{"compound": "silver aluminum sulfide", "space_group": "C2/c", "method": "r²SCAN", "lowest optical phonon at the zone centre (negative if imaginary) [cm⁻¹]": -39.04}
{"compound": "Cu8NbTaTi2", "space_group": "C2/m", "system": "-2% biaxial strain in the (010) plane", "method": "PET-OMAD-S (machine-learned potential)", "lowest optical phonon at the zone centre (negative if imaginary) [cm⁻¹]": 77.91}
{"compound": "AlBP2", "space_group": "P3m1", "method": "GGA-PBEsol", "lowest optical phonon at the zone centre (negative if imaginary) [cm⁻¹]": 119.5, "mean lattice thermal conductivity at 300 K [W/(m K)]": 56.65, "lattice thermal conductivity across the c axis at 300 K [W/(m K)]": 59.43, "lattice thermal conductivity along the c axis at 300 K [W/(m K)]": 51.09, "mean lattice thermal conductivity at 300 K with a single isotope of each element [W/(m K)]": 57.44}
{"compound": "PtPdSr2", "space_group": "R3m", "system": "on the lattice of Sr2PdCu", "method": "r²SCAN", "lowest optical phonon at the zone centre (negative if imaginary) [cm⁻¹]": 77.53}
{"compound": "Al2ScB6", "space_group": "P6/mmm", "method": "HSE", "lowest optical phonon at the zone centre (negative if imaginary) [cm⁻¹]": 232.2}
{"compound": "TaNO", "space_group": "C2/m", "method": "SevenNet-0+D3(BJ) (machine-learned potential)", "lowest optical phonon at the zone centre (negative if imaginary) [cm⁻¹]": 62.97}
{"compound": "TiAs2O6Br2", "space_group": "P-3", "method": "r²SCAN+D3(BJ)", "remark": "doubtful: the cells may differ in a second way, such as a distortion that only some of them made, so their differences needn't come from the stated change", "lowest optical phonon at the zone centre (negative if imaginary) [cm⁻¹]": 42.92}
{"compound": "Cs3KLi2P2", "space_group": "Pm", "system": "+2.25% shear strain between [001] and [010]", "method": "GGA-PBEsol", "lowest optical phonon at the zone centre (negative if imaginary) [cm⁻¹]": 39.78}